First-principles data

We ran PBEsol+SOC on C$_2$Nb$_3$Sn$_2$Ti (P3m1) and found that its D(E) averaged from about 0.2 eV below to about 0.2 eV above E$_F$ is 0.492 states/eV per atom.
When C$_2$NV$_3$ (Immm) is calculated with HISS (remark: without LO-TO splitting), the highest Γ-point phonon frequency is 728 cm^-1.
When the cadmium tin selenide Cd$_3$SnSe$_4$ (I$\bar{4}$2m) is calculated with LDA, the conduction-band effective mass is 0.29 m_e.
We ran rVV10 on MoSbBi (I4/mmm) (at 2 GPa) and found that its V/N is 25 Å³/atom.
When NS$_3$Y$_4$ (I4/mmm) is calculated with optB88-vdW, the E$_f$ is -2.3 eV/atom.
When Nb2C (P-31m) is measured, a = 5.417, c = 4.972 Å (hexagonal). When Nb2C (hexagonal close-packed L'3, P63/mmc) is measured, the density is 7.796 g/cm³ (x-ray). We ran r2SCAN on β-Nb2C (P-31m) and found that its density ρ is 7.795 g/cm³, its average distance from each atom to its closest neighbor is 2.188 Å, its unit-cell edge length a is 5.432 Å, its c lattice constant is 4.948 Å and its average distance from the Nb site to its 3 nearest neighbors is 2.194 Å.
We ran HSE06 on SrCa3SiGeO8 (C2) and found that its highest Γ-point phonon frequency of the simulation cell is 906.6 cm^-1 and its energy relative to the composition-weighted average of Sr$_4$SiGeO$_8$ and Ca$_4$SiGeO$_8$ in their F222 forms is 4.127 meV atom⁻¹.
We ran EAM (force field) on L12 Al$_3$Ti (under biaxial strain of +0.5% in the (001) plane) (remark: without LO-TO splitting) and found that its highest Γ-point phonon frequency is 389 cm^-1.
We ran PBEsol on ZnScS2 (R-3m) and found that its resistivity ρ at 300 K is 58 uOhm cm.
When S$_4$Se$_2$Ti$_3$ (C2/m) is calculated with r2SCAN+D3(BJ), the shortest Se–X distance (X in the first shell) is 2.534 Å and the distance from Se to its farthest first-shell neighbor is 2.549 Å.
When Cl$_4$Fr$_2$INa$_3$ (Cm) is calculated with r2SCAN, the average ε$_∞$ is 2.546 and the polarization-averaged long-wavelength refractive index is 1.595.
When the Ti-Ru-Cu compound Ti$_4$Ru$_3$Cu (Pmmm) is calculated with r2SCAN+D3(BJ)-ATM+SOC, the V/N is 14 Å³/atom.